Task: estimate the r2SCAN+D3(BJ)-ATM result for SnSr₂O₂SeS [Cm].
Answer: mean electronic dielectric constant ε_∞ 4.962 and polarization-averaged long-wavelength refractive index 2.228

Task: estimate the G0W0+BSE result for CaSeO₄ (calcium selenate) [I4₁/amd].
Answer: binding energy E_bind of the lowest momentum-direct exciton 1.789 eV and refractive index n at 589 nm with electron-hole interaction 1.693